According to MS-PBEl, Zr3Zn in No. 187 has a mean density of states in a window of roughly ±0.2 eV centred on E_F of 1.007 states/eV per atom and a Fermi velocity averaged over the Fermi surface of 3.206 10⁵ m/s.

According to PBEsol, Sc2SiS in No. 166 has a mean density of states in a window of roughly ±0.2 eV centred on E_F of 0.363 states/eV per atom, a Fermi velocity averaged over the Fermi surface of 3.951 10⁵ m/s, a Voigt–Reuss–Hill shear modulus of 37.67 GPa, a Hill-averaged Young's modulus of 99.22 GPa, an elastic stiffness c11 of 121.1 GPa and an elastic stiffness c12 of 70.87 GPa.

At the PBEsol level, Cu3Rh2 in No. 139 (at a pressure of 4 GPa) shows a mean density of states in a window of roughly ±0.2 eV centred on E_F of 1.275 states/eV per atom, a spin polarisation in the vicinity of the Fermi level of -10.60 % and a maximum spin magnetic moment on a single atom of 0.269 μB.

At the LDA level, AgIrCo in No. 107 (cell parameters taken from CoNiAg) shows a mean density of states in a window of roughly ±0.2 eV centred on E_F of 1.203 states/eV per atom, a Fermi velocity averaged over the Fermi surface of 2.652 10⁵ m/s, a spin polarisation in the vicinity of the Fermi level of 10.88 % and a maximum spin magnetic moment on a single atom of 0.447 μB.

According to r2SCAN, ZnCaAsN in No. 129 has a mean density of states in a window of roughly ±0.2 eV centred on E_F of 0.148 states/eV per atom.

At the PBEsol level, Ti2YN3 in No. 164 (cell parameters taken from YZr2N3) shows a mean density of states in a window of roughly ±0.2 eV centred on E_F of 0.409 states/eV per atom, a direction-averaged Drude plasma frequency of 4.250 eV, a basal-plane Drude plasma energy ħω_p of 4.606 eV, an intraband plasma frequency ω_p (E ∥ c) of 3.428 eV, a ρ_0λ averaged over transport directions of 13.81 10⁻¹⁶ Ω m² and a ρ_0λ within the basal plane of 11.57 10⁻¹⁶ Ω m².

According to optB88-vdW, NbTiP2 in No. 164 (cell parameters taken from TiWP2) has a mean density of states in a window of roughly ±0.2 eV centred on E_F of 0.722 states/eV per atom and a Fermi velocity averaged over the Fermi surface of 3.010 10⁵ m/s.

According to AM05, Pt5Zn in No. 12 has a mean density of states in a window of roughly ±0.2 eV centred on E_F of 1.056 states/eV per atom.

According to PBEsol, Zr2MnFeRu4 in I4/mmm has a mean density of states in a window of roughly ±0.2 eV centred on E_F of 0.737 states/eV per atom, a spin polarisation in the vicinity of the Fermi level of 32.87 %, a Voigt–Reuss–Hill shear modulus of 95.88 GPa, a Hill-averaged Young's modulus of 249.4 GPa, an elastic stiffness c11 of 319.0 GPa and an elastic stiffness c12 of 138.2 GPa.

According to PBEsol+SOC, NiPt2Ir in No. 47 has a mean density of states in a window of roughly ±0.2 eV centred on E_F of 1.540 states/eV per atom, a maximum spin magnetic moment on a single atom of 0.070 μB and a maximum magnitude of the site-projected orbital moment of 0.004 μB.

At the r2SCAN level, InMn in No. 191 shows a mean density of states in a window of roughly ±0.2 eV centred on E_F of 0.485 states/eV per atom, a spin polarisation in the vicinity of the Fermi level of -43.42 % and a maximum spin magnetic moment on a single atom of 3.892 μB.

According to PBEsol, HgMg2N2 in No. 139 has a mean density of states in a window of roughly ±0.2 eV centred on E_F of 0.227 states/eV per atom.